| Crystal | Space group | Case | Method | Remark | Result |
|---|---|---|---|---|---|
| tetragonal MgCdGe2P4 | I-4 | neutral V(Mg) center, Mg-rich limit | DFT (r2SCAN) | - | formation energy E_f 4.15 eV |
| hexagonal Mg5Rh2(0001) slab | P63/mmc | top layer 3 Mg, then Mg3Rh4 | DFT (r2SCAN) | - | work function 3.42 eV |
| orthorhombic Sc3Sb2Te(010) slab | Immm | top layer Sc3Sb2Te, then Sc3Sb2Te | r2SCAN+rVV10 | - | average surface stress (fxx + fyy)/2 (positive in tension) 1.4 N/m |
| Y7In3N2 | Cmmm | (110) surface, ending in half a plane of Y over YN, Y and In | DFT (r2SCAN) | - | average surface stress (fxx + fyy)/2 (positive in tension) 1.7 N/m |
| trigonal ordered Mg0.5Zn0.5O | P3m1 | O(i) center | r2SCAN with HSE06 band edges | further charges may be stable | transition level ε(+1/0) measured from the VBM 0.79 eV; transition level ε(+1/0) measured down from the CBM 2.75 eV; transition level ε(0/-2) measured from the VBM 2.87 eV; transition level ε(0/-2) measured down from the CBM 0.67 eV |
| monoclinic ZrO2 | P21/c | (N(O) + V(O)) complex | hybrid DFT (HSE06) | N_O–v_O(+6) may not be converged | spin magnetic moment in the +6 charge state 1 Bohr magnetons |
| S8O | Pca21 | neutral S vacancy, site 4a at 0.03 0.53 0.49, S-rich | r2SCAN+rVV10 | - | formation energy E_f 0.25 eV |
| ZnxCa1−xSe (x = 0.933) | F-43m | random mixed crystal | DFT (r2SCAN) | - | enthalpy of mixing 19.2 meV atom⁻¹; regular solution parameter Ω 0.618 eV per shared site; crystallographic density Dx 5.06 g/cm³; relative volume of mixing ΔV_mix/V_Vegard -0.2 % |
| ZnO | - | (Cu(Zn) + Ga(Zn)) complex | hybrid DFT (HSE06) | - | pair binding energy for (Cu(Zn)-Ga(Zn))^+1 formed from Cu(Zn)^0 + Ga(Zn)^+1 (positive = bound) 0.08 eV; pair binding energy for (Cu(Zn)-Ga(Zn))^0 formed from Cu(Zn)^0 + Ga(Zn)^+1 + e⁻ (positive = bound) 0.33 eV |
| K3Ge(OH)S3·H2O | P-1 | S on Ge's site | r2SCAN with HSE06 band edges | further charges may be stable | PL FWHM (300 K, electron capture, initial charge +2) 0.70 eV |
| alpha-quartz SiO2 | - | (C(Si) + V(Si)) complex | hybrid DFT (HSE06) | the host may rearrange around C_Si–v_Si(-1); C_Si–v_Si can rearrange into a lower defect | spin magnetic moment in the -1 charge state 1 Bohr magnetons |
| orthorhombic GaTeCl | Pnnm | Ga(Te) center, under the most favorable growth conditions for the defect | r2SCAN+rVV10 with HSE06 band edges | further charges may be stable; From another starting structure this defect rearranged the whole cell, so a lower form exists, its energies are upper limits, and its levels may be wrong | defect formation energy E^f for a mid-gap Fermi level 1.65 eV |
| orthorhombic Ba2HgS3(100) slab | Pnma | top layer Ba, then S (out of HgS), Ba, S, Hg (out of HgS) and S | r2SCAN+rVV10 | - | surface formation energy 0.77 J m-2 |
| monoclinic BaSc2Si3O10 | P21/m | Sc(Ba) center | r2SCAN with HSE06 band edges | - | number of unpaired electrons in the +1 charge state 0.00; number of unpaired electrons in the 0 charge state 1; number of unpaired electrons in the -2 charge state 1; number of unpaired electrons in the -3 charge state 0.00 |
| Ta6SnSb | Pm-3 | (110) surface, ending in half a plane of SnSb over 2 Ta | DFT (r2SCAN) | - | Δz of surface Sn (positive away from the slab center) -0.06 Å; Δz of surface Sb (positive away from the slab center) -0.10 Å |
| rhombohedral Te | R-3 | N(Te) center, under the most favorable growth conditions for the defect | r2SCAN+rVV10 with HSE06 band edges | - | defect formation energy at the valence band maximum (q = +1) 3.89 eV; defect formation energy at the valence band maximum (q = 0) 3.80 eV; defect formation energy at the valence band maximum (q = -1) 3.80 eV |